Simulation summary

At the HSE06 on r2SCAN geometries level, an O atom (bonded to 1 In, 1 Ga and 1 Zn; 3.37 Å from the defect) at an O vacancy (charge +2; the missing O was bonded to 1 In, 1 Ga and 1 Zn; nearest metals Ga at 2.1 Å, In at 2.4 Å, Zn at 2.4 Å, Zn at 2.8 Å and In at 3.2 Å) in amorphous InGaZnO$_4$ with a low mass density of 5.24 g cm⁻³ (remark: such values missed their lab check; a learned potential made the glass) shows a quadrupole coupling C_Q of ¹⁷O of 5.43 MHz.